DFT results

* B₂BaSe₄ (space group Cc), calculated at 600 K: r2SCAN+rVV10 cubic forces at classical thermal displacements percent of harmonic 22, four phonon percent of heat carrying phonons scattering 23, tunnelling percent of conductivity 33
* BaK₄O₉Si₃ (space group Ama2): r²SCAN electron Frohlich coupling 3.44, electron polaron binding 163 meV, electron polaron mass 1.0 m_e, hole Frohlich coupling 21.2, mean longitudinal polar phonon 45 meV
* NiO₅Ti₂ (space group Cmcm), calculated at 300 K: r2SCAN+U lattice thermal conductivity within one 100 nm grain (a) 6.0 W/(m K), lattice thermal conductivity within one 100 nm grain (b) 4.8 W/(m K), lattice thermal conductivity within one 100 nm grain (c) 4.8 W/(m K)
* BiS2 (space group P21): r2SCAN+SOC (remark: The undoped crystal's own electrons and holes change the coefficient by 10 μV/K or more up to 10¹⁸ per cm³ at 600 K and up to 10¹⁹ at 900 K, and the second set's often at heavier doping and lower temperature too. Those values, of which some even have their sign reversed, hang on the gap, and on giving electrons and holes the same relaxation time. r2SCAN usually makes a gap too narrow. HSE06 gives these bands a gap of 0.96 eV) undoped Seebeck coefficient (600 K) -159 μV/K, undoped Seebeck coefficient (900 K) -159 μV/K
* Se₂Sn (space group R3̄m), calculated at 600 K: r2SCAN+rVV10 frequency below which heat is carried (50%) 53 cm-1, frequency below which heat is carried (90%) 119 cm-1
* In4AsP3 (space group P-43m): HSE06+SOC undoped Seebeck coefficient (600 K) -660 μV/K, undoped Seebeck coefficient (900 K) -408 μV/K
* CdCu₂Se₂SiTe₂ (space group Fmm2): r2SCAN+rVV10 and r2SCAN (remark: signs depend on the cell's orientation) piezoelectric strain coefficient (d15) -4.4 pC/N, piezoelectric strain coefficient (d24) 4.2 pC/N, piezoelectric strain coefficient (d31) -1.2 pC/N, piezoelectric strain coefficient (d32) -0.7 pC/N, piezoelectric strain coefficient (d33) 2.2 pC/N
* BF₄Ga (space group Pnma), conduction-band electrons: r2SCAN+SOC Seebeck coefficient at 900 K (doping 1e+18 per cm³) -693 μV/K, Seebeck coefficient at 900 K (doping 1e+19 per cm³) -495 μV/K, Seebeck coefficient at 900 K (doping 1e+20 per cm³) -300 μV/K, Seebeck coefficient at 900 K (doping 1e+21 per cm³) -129 μV/K